Computed values

1. Ti2PtAl3 [Cmmm], (010) surface, 12.0 Å film: PBEsol γ$_{surf}$ 2.03 J/m²
2. LaGdCd$_{6}$ [P$\bar{6}$m2]: r2SCAN net spin moment 0.93 μ_B/atom